Simulation summary

GeSiO<sub>4</sub> [C222<sub>1</sub>] by PBE → bulk modulus 20 GPa
Mo [Im-3m] by r2SCAN → bulk modulus 275 GPa [experiment: bulk modulus = 272.5 GPa (298 K, isothermal)]
InGa<sub>2</sub>Sb<sub>3</sub> [P3m1] by PET-OMAD-S (machine-learned potential) → bulk modulus 45 GPa
TaVN<sub>2</sub> [P-6m2] by PBE → bulk modulus 327 GPa